Computed values

| Crystal | Symmetry | Method | Remark | Formation energy per atom [eV per atom] |
|---|---|---|---|---|
| K₃SbCl₆ | Fm3̄m | MACE-MPA-0 (machine-learned potential) | - | -1.6 |
| ZnCdAl4O8 | F-43m | DFT (PBE) | - | -2.5 |
| PtCuTe2 | P4/mmm | DFT (r2SCAN) | doubtful: it includes the strain energy of another functional's geometry | -0.1 |
| CsKHfF₆ | P3m1 | DFT (r2SCAN) | doubtful: it includes the strain energy of another functional's geometry | -3.7 |
| HfVS4 | Pc | TPSS | doubtful: it includes the strain energy of another functional's geometry | -1.0 |
| CsKMgTe2 | P-4m2 | DFT (PBEsol) | - | -0.7 |
| NbRuO₄ | Cmmm | r2SCAN+D3(BJ) | doubtful: it includes the strain energy of another functional's geometry | -2.0 |
| Sc3InN4 | Pm-3m | DFT (r2SCAN) | - | -1.6 |
| Cd₃Mn₂O₇ | I4/mmm | PBE+U | - | -1.4 |
| ordered TiGe₀.₅Si₀.₅ | C222 | DFT (PBEsol) | - | -0.4 |
| CrAl2B2 | Imm2 | DFT (PBE) | doubtful: it includes the strain energy of another functional's geometry | 0.1 |
| CsTlBr₂ | P3̄m1 | DFT (PBE) | - | -1.4 |
| Sc2BiAlO6 | P-6m2 | DFT (r2SCAN) | - | -2.8 |
| WReTe₄ | Cm | DFT-LDA | doubtful: it includes the strain energy of another functional's geometry | 0.1 |
| Ag₂MnV₃O₈ | R3m | LAK | not the ground state; doubtful: it includes the strain energy of another functional's geometry | -2.0 |
| ordered GaP₀.₄As₀.₆ | Imm2 | PET-MAD-S 1.6+D3(BJ) (machine-learned potential) | - | -0.5 |
| Ni₃Pd | P6̄m2 | PET-OMat-S (machine-learned potential) | - | 0.1 |
| PdPt | Fd3̄m | MACE-MPA-0 (machine-learned potential) | - | 0.0 |
| PdWTe₄ | P3̄m1 | DFT (r2SCAN) | doubtful: it includes the strain energy of another functional's geometry | 0.0 |
| GeTiO₄ | Cmmm | MACE-MPA-0 (machine-learned potential) | - | -2.5 |
| SrMgOS | R3m | MACE-MPA-0 (machine-learned potential) | - | -2.1 |
| Zr₆CO | P312 | DFT (PBE) | doubtful: it includes the strain energy of another functional's geometry | -0.9 |
| SbB₃N₄ | Imm2 | PET-MAD-S 1.6 (machine-learned potential) | doubtful: it includes the strain energy of another functional's geometry | 0.0 |
| Mn₃Co₆Ga₂Sb | P3̄m1 | DFT (r2SCAN) | doubtful: it includes the strain energy of another functional's geometry | -0.2 |